Simulation summary

Crystal; Space group; Functional; Remark; top zone-centre optical mode [cm⁻¹]
tetragonal O6 Ru1 Sr2 Zn1; I4/m, tetragonal; MACE-MPA-0 (machine-learned potential); without LO-TO splitting; 690